Computed values

## polar orthorhombic (Pca21) Hf0.5Zr0.5O2 with La on 9.38% of the cation sites and V on 9.38% of the cation sites, stress-free, one quasi-random Hf13Zr13La3V3O64 cell, single domain, axis 1 the long one and 3 along the polarization as counted from fluorite
DFT-r2SCAN results
remark: not checked against measurements; the polar phase is strongly distorted
piezoelectric constant e31: -4.48 C/m²
piezoelectric constant e32: -3.33 C/m²
piezoelectric constant e15: -0.55 C/m²
piezoelectric constant e24: 0.74 C/m²

## Al-substituted polar orthorhombic Hf0.25Zr0.75O2 with Al on 12.5% of cation sites and 3.12% of the O sites vacant to compensate it, mechanically free, single Zr21Hf7Al4O62 SQS, monodomain, long axis as 1, polarization as 3, sign of P taken from the fluorite reference
r2SCAN+rVV10 results
remark: not checked against measurements; a more distorted form of the stress-free polar phase is lower
piezoelectric constant e31: -2.28 C/m²
piezoelectric constant e32: -2.45 C/m²
piezoelectric constant e15: -0.08 C/m²
piezoelectric constant e24: 0.60 C/m²